compound & space group & theory & result \\
\hline
Tl2USb2S6 & P-1 & r2SCAN+rVV10 shifted to the HSE06 gap & refractive index at 589 nm (nearly perpendicular to the ab plane) 2.62; refractive index at 589 nm (at 38° from a) 2.88; refractive index at 589 nm (at 8° from b) 2.92 \\
monoclinic KSnH3 & P2_1/m & r2SCAN shifted to the HSE06 gap & refractive index at 589 nm (at 7° from c) 2.12; refractive index at 589 nm (nearly perpendicular to the bc plane) 2.27; refractive index at 589 nm (along b) 2.40 \\
orthorhombic C10H10N4 & P2_12_12 & r2SCAN+rVV10 shifted to the HSE06 gap & refractive index at 589 nm (along a) 1.89; refractive index at 589 nm (along b) 2.00; refractive index at 589 nm (along c) 1.59 \\
monoclinic KGe(CO3)(PO4) & P2_1 & r2SCAN shifted to the HSE06 gap & refractive index at 589 nm (along b) 1.55; refractive index at 589 nm (at 12° from a) 1.60; refractive index at 589 nm (at 21° from c) 1.66 \\
orthorhombic SrAgBeF5 & Cmcm & r2SCAN shifted to the HSE06 gap & refractive index at 589 nm (along a) 1.47; refractive index at 589 nm (along b) 1.47; refractive index at 589 nm (along c) 1.48 \\
monoclinic BaLa3Mn4O10 & Cc & r2SCAN+U shifted to the HSE06 gap & refractive index at 589 nm (along b) 1.63; refractive index at 589 nm (along c) 1.48; refractive index at 589 nm (perpendicular to the bc plane) 2.15 \\
trigonal RhSeF & P3m1 & r2SCAN+rVV10 shifted to the HSE06 gap & refractive index at 589 nm (across c) 3.58; refractive index at 589 nm (along c) 2.58 \\
triclinic MgV4O4(PO4)4 & P-1 & r2SCAN+U shifted to the HSE06 gap & refractive index at 589 nm (at 53° from c) 2.12; refractive index at 589 nm (at 11° from a) 2.25; refractive index at 589 nm (at 37° from c) 2.41 \\
rhombohedral BaCo3(CO3)4 & R3 & r2SCAN+U shifted to the HSE06 gap & refractive index at 589 nm (across c) 1.83; refractive index at 589 nm (along c) 1.64 \\
tetragonal BaAc2BeS5 & I4/mcm & r2SCAN shifted to the HSE06 gap & refractive index at 589 nm (across c) 2.49; refractive index at 589 nm (along c) 2.45 \\
monoclinic SrTiSi2O7 & C2 & r2SCAN shifted to the HSE06 gap & refractive index at 589 nm (nearly perpendicular to the ab plane) 1.87; refractive index at 589 nm (along b) 1.88; refractive index at 589 nm (at 3° from a) 1.91 \\
rhombohedral Sr2BiBr & R-3m & r2SCAN shifted to the HSE06 gap+SOC & refractive index at 589 nm (across c) 2.56; refractive index at 589 nm (along c) 3.03 \\